DFT results

NbNi2Rh [Pmmn]; r2SCAN; density of electronic states at ε_F 0.36 per eV per atom
La6BiSe5 [C2/m]; r2SCAN+rVV10; elastic tensor component C46 27.9 GPa
Pd2IrS2 [Ibam]; r2SCAN; D(E_F) with spin-orbit interaction 0.39 per eV per atom
La6PdAu2 [P2_1/c]; r2SCAN; volume 32.5 A^3/atom
PuVO3 [P-1]; r2SCAN+U shifted to the HSE06 gap; theoretical excess of the optical onset over the energy gap 0.04 eV; photon energy hν at the 10 per micron onset of direct absorption 2.58 eV; 589 nm absorption coefficient due to k-conserving transitions 0.00 per μm; ideal solar cell efficiency for a 0.5 μm thick absorber with direct absorption only 11.7 %
Sc4MgPdAl2 [R-3m]; r2SCAN; ε_2^inter(0.5 eV) 61; ε_2^inter(0.75 eV) 28; ε_2^inter(1 eV) 27; ε_2^inter(1.25 eV) 27; ε_2^inter(1.5 eV) 25; ε_2^inter(2 eV) 18
NdPdSn [Pnma]; r2SCAN; elastic tensor component C44 44.3 GPa; elastic tensor component C55 38.4 GPa; elastic tensor component C66 37.6 GPa
Zr2Fe3Si [P6_3/mmc]; r2SCAN; σ_abs/V for a small spherical nanoparticle in water at λ = 400–700 nm 13 μm²/μm³; σ_abs/V for a small spherical nanoparticle in water at λ = 700–1350 nm 3.5 μm²/μm³
NbWPt14 [P4/mmm]; r2SCAN; first-neighbor distance r(Pt–Pt) 2.74 Å; minimum tungsten–platinum bond distance d_min 2.74 Å; minimum niobium–platinum bond distance d_min 2.75 Å
EuB6 (europium hexaboride) [Pm-3m]; r2SCAN (remark: metallic, and in good metals electrons carry most of the heat); K/μ 1.35; speed of longitudinal sound waves 7.88 km/s; v_t 4.81 km/s; average elastic wave velocity v_m 5.31 km/s; Debye temperature (Θ_D) 728 K; κ_min 2.1 W/(m K); vs lab value: Debye temperature 735 K
LaPtAuAl2 [P4/nmm]; r2SCAN; minimum platinum–aluminum bond distance d_min 2.48 Å; minimum gold–aluminum bond distance d_min 2.62 Å; minimum lanthanum–platinum bond distance d_min 3.36 Å
CaCu6Sb2 [P4/mmm]; r2SCAN; unsigned quadrupole coupling constant (QCC) of Sb 247 MHz; highest ν_NQR(Sb) 74.1 MHz
Tm2S3 (thulium sesquisulfide) [P2_1/m]; r2SCAN; average Bader volume per Tm atom 14.4 Å^3; average Bader volume per S atom 27.2 Å^3
ordered Hg0.5Zn0.5Se [P-4m2]; r2SCAN+rVV10; volume 25.5 A^3/atom
SrNiGeSi2 [I4mm]; r2SCAN; Bader partial charge averaged over Sr sites 1.34 e; Bader partial charge averaged over Ni sites -0.69 e; Bader partial charge averaged over Ge sites -0.59 e; Bader partial charge averaged over Si sites -0.03 e
Sc4Zr3O12 (scandium zirconate) [P1]; r2SCAN; elastic tensor component C45 -8.4 GPa; elastic tensor component C46 -0.8 GPa; elastic tensor component C56 0.2 GPa